First-principles data

clean Ru(0001) surface, reaction Ru(C6H6)(chd) → Ru(chd)* + C6H6* (Ru(C6H6)(chd) = (benzene)(1,3-cyclohexadiene)ruthenium) at a full inhibitor layer of butanethiol (bound by BuSH → C4H9S* + ½ H2; 5.7 per nm²), less one molecule per cell,, in-plane cell area 1.57 nm², pressure of the gas 10 Pa by transition-state theory on r2SCAN+rVV10 (remark: not checked against measurements; a structure isn't fully relaxed; an upper limit; from a constrained structure, not a true saddle; the final products' energy is unknown; the true top may be higher; with estimated vibrations) → log10 of the net rate per site in s⁻¹, ignoring competing reactions (150 °C) -17.3, log10 of the net rate per site in s⁻¹, ignoring competing reactions (250 °C) -14.4, log10 of the net rate per site in s⁻¹, ignoring competing reactions (350 °C) -12.4
amorphous SiO2 with 4.1 OH per nm², reaction O-H* + Ru(EtCp)2 → O-Ru(EtCp)* + EtCpH (Ru(EtCp)2 = bis(ethylcyclopentadienyl)ruthenium) at a full inhibitor layer of 1,3-diisopropylimidazol-2-ylidene (bound by IiPr + H* → C9H17N2*; 0.7 per nm²), 1.45 nm² cell, gas at 10 Pa by transition-state theory on optB88-vdW//r2SCAN+rVV10 (remark: not checked against measurements; one patch of a glass that a learned potential made; the product can fall back, so it assumes a further step that takes 1 s; the slab has a lower form; with estimated vibrations) → log10 of the net rate per site in s⁻¹, ignoring competing reactions (150 °C) -11.7, log10 of the net rate per site in s⁻¹, ignoring competing reactions (250 °C) -12.1, log10 of the net rate per site in s⁻¹, ignoring competing reactions (350 °C) -11.5
amorphous Si3N4 with 4.3 NH2 and 4.3 NH per nm², reaction N-H* + Hf(OtBu)4 → N-Hf(OtBu)3* + tBuOH (Hf(OtBu)4 = tetrakis(tert-butoxo)hafnium) at a full inhibitor layer of acetic acid (bound by AcOH + NH2* → C2H3O2* + NH3; 4.3 per nm²), 1.16 nm² cell, gas at 10 Pa by transition-state theory on rev-vdW-DF2//r2SCAN+rVV10 (remark: not checked against measurements; crowded by its periodic images; from a constrained structure, not a true saddle; its edge-sharing tetrahedra may be unusually reactive; one patch of a glass that a learned potential made; the slab has a lower form; with estimated vibrations) → log10 of the net rate per site in s⁻¹, ignoring competing reactions (150 °C) -30.4, log10 of the net rate per site in s⁻¹, ignoring competing reactions (250 °C) -26.0, log10 of the net rate per site in s⁻¹, ignoring competing reactions (350 °C) -22.9
a-Al<sub>2</sub>O<sub>3</sub> with 7.2 F/nm², reaction Ru(tmm)(CO)3 → Ru(tmm)(CO)2* + CO (Ru(tmm)(CO)3 = tricarbonyl(trimethylenemethane)ruthenium), in-plane cell area 1.11 nm², pressure of the gas 10 Pa by transition-state theory on HSE06-D3(BJ)//r2SCAN+rVV10 (remark: r2SCAN+rVV10 missed its lab check on sticking probabilities; one patch of a glass that a learned potential made; the slab has a lower form) → log10 of the net rate per site in s⁻¹, ignoring competing reactions (150 °C) -9.0, log10 of the net rate per site in s⁻¹, ignoring competing reactions (250 °C) -7.5, log10 of the net rate per site in s⁻¹, ignoring competing reactions (350 °C) -6.4, log10 of the net rate per site in s⁻¹, ignoring competing reactions (450 °C) -5.6
a-HfO<sub>2</sub> (6.7 OH/nm²), reaction Hthd → thd* + H* (by O-H scission; Hthd = 2,2,6,6-tetramethyl-3,5-heptanedione (enol)), in-plane cell area 2.39 nm², pressure of the gas 10 Pa by transition-state theory on r2SCAN+rVV10 (remark: this method missed its lab check on sticking probabilities; a lower path may exist; an unconfirmed saddle; one patch of a glass that a learned potential made; other bonds change too; the product can fall back, so it assumes a further step that takes 1 s; with estimated vibrations) → log10 of the net rate per site in s⁻¹, ignoring competing reactions (150 °C) 0.8, log10 of the net rate per site in s⁻¹, ignoring competing reactions (250 °C) 0.6, log10 of the net rate per site in s⁻¹, ignoring competing reactions (350 °C) -1.0, log10 of the net rate per site in s⁻¹, ignoring competing reactions (450 °C) -2.9
clean W(110) surface, reaction [C4H7O]* + Hf(MeCp)2Me(OMe) → Me* + [C4H7O]Hf(MeCp)2(OMe)* (Hf(MeCp)2Me(OMe) = methoxo(methyl)bis(methylcyclopentadienyl)hafnium) at a full inhibitor layer of butanal (bound by butanal → C4H7O* + ½ H2; 4.0 per nm²), less one molecule per cell,, in-plane cell area 1.48 nm², pressure of the gas 10 Pa by transition-state theory on rev-vdW-DF2//r2SCAN+rVV10 (remark: not checked against measurements; from a constrained structure, not a true saddle; the product can fall back, so it assumes a further step that takes 1 s; with estimated vibrations) → log10 of the net rate per site in s⁻¹, ignoring competing reactions (150 °C) -7.3, log10 of the net rate per site in s⁻¹, ignoring competing reactions (250 °C) -8.1, log10 of the net rate per site in s⁻¹, ignoring competing reactions (350 °C) -9.5
clean Cu(111) surface, reaction HfCp2Cl2 → Hf(C5H5)2Cl* + Cl* (HfCp2Cl2 = dichlorobis(cyclopentadienyl)hafnium) at a full inhibitor layer of butanethiol (bound by BuSH → C4H9S* + ½ H2; 6.1 per nm²), less one molecule per cell,, in-plane cell area 1.48 nm², pressure of the gas 10 Pa by transition-state theory on r2SCAN+rVV10 (remark: not checked against measurements; a product has no bond to the surface, and might desorb; a surface atom is drawn up, over an unknown barrier; an unconfirmed saddle; its electronic state is in doubt; the inhibitors move aside, over an unknown barrier; the product can fall back, so it assumes a further step that takes 1 s; with estimated vibrations) → log10 of the net rate per site in s⁻¹, ignoring competing reactions (150 °C) -27.0, log10 of the net rate per site in s⁻¹, ignoring competing reactions (250 °C) -24.4, log10 of the net rate per site in s⁻¹, ignoring competing reactions (350 °C) -22.6
clean Mo(110) surface, reaction MoO2(acac)2 → C10H13MoO6* + H* (by C-H scission; MoO2(acac)2 = bis(acetylacetonato)dioxomolybdenum) at a full inhibitor layer of aniline (bound by aniline → C6H6N* + ½ H2; 2.6 per nm²), less one molecule per cell,, in-plane cell area 1.54 nm², pressure of the gas 10 Pa by transition-state theory on rev-vdW-DF2//r2SCAN+rVV10 (remark: not checked against measurements; assumes that the H is carried off; its electronic state is in doubt; with estimated vibrations) → log10 of the net rate per site in s⁻¹, ignoring competing reactions (150 °C) 0.5, log10 of the net rate per site in s⁻¹, ignoring competing reactions (250 °C) 2.9, log10 of the net rate per site in s⁻¹, ignoring competing reactions (350 °C) 3.9
bare TiN(100), reaction Ru(tmm)(CO)3 → Ru(tmm)(CO)2* + CO* (Ru(tmm)(CO)3 = tricarbonyl(trimethylenemethane)ruthenium) at a full inhibitor layer of CF3COOH (bound by CF3COOH → C2O2F3* + ½ H2; 5.6 per nm²), less one molecule per cell,, 1.78 nm² cell, gas at 10 Pa by transition-state theory on optB88-vdW//r2SCAN+rVV10 (remark: not checked against measurements; from a constrained structure, not a true saddle; its electronic state is in doubt; the product can fall back, so it assumes a further step that takes 1 s; with estimated vibrations) → log10 of the net rate per site in s⁻¹, ignoring competing reactions (150 °C) -17.4, log10 of the net rate per site in s⁻¹, ignoring competing reactions (250 °C) -16.7, log10 of the net rate per site in s⁻¹, ignoring competing reactions (350 °C) -16.1